- titanium nitride [Fm-3m], freestanding [110]-oriented nanowire, 1.84 nm in diameter,, 84 atoms per repeat, as Ti42N42, 300 K, current along the wire: PBEsol on rescaled r2SCAN geometries (remark: not checked against measurements; the k-mesh may miscount a channel) ballistic conductance (Fermi level shifted by -0.2 eV) 10.8 G₀, ballistic conductance (Fermi level shifted by -0.1 eV) 11.4 G₀, ballistic conductance (Fermi level shifted by +0.1 eV) 14.2 G₀, ballistic conductance (Fermi level shifted by +0.2 eV) 14.3 G₀
- Al3Pd2 [P-3m1], freestanding [0001]-oriented nanowire, 0.44 nm in diameter,, 5 atoms per repeat, as Al3Pd2, 300 K, current along the wire: RPBE on rescaled r2SCAN geometries (remark: not checked against measurements) ballistic conductance (Fermi level shifted by -0.2 eV) 1.92 G₀, ballistic conductance (Fermi level shifted by -0.1 eV) 1.25 G₀, ballistic conductance (Fermi level shifted by +0.1 eV) 1.92 G₀, ballistic conductance (Fermi level shifted by +0.2 eV) 1.84 G₀
- niobium disilicide [P6222], freestanding [10-10]-oriented nanowire, 0.97 nm in diameter,, 42 atoms per repeat, as Nb14Si28, 300 K, current along the wire: r2SCAN (remark: not checked against measurements) ballistic conductance (Fermi level shifted by -0.2 eV) 3.06 G₀, ballistic conductance (Fermi level shifted by -0.1 eV) 2.65 G₀, ballistic conductance (Fermi level shifted by +0.1 eV) 2.64 G₀, ballistic conductance (Fermi level shifted by +0.2 eV) 2.94 G₀